First-principles data

HSE06 hybrid DFT run on Sn_Ga+F near the a-SiO2/a-InGaZnO4 interface (model 2), 2.5 Å into the amorphous InGaZnO4 from interface 1 (remark: one site in one model; includes a wider rearrangement of the stack; not checked against measurements) finished: F binding energy relative to interstitial F 7.0 Å into a-InGaZnO4, positive if bound, EF at the VBM of a-InGaZnO4 = 1.36 eV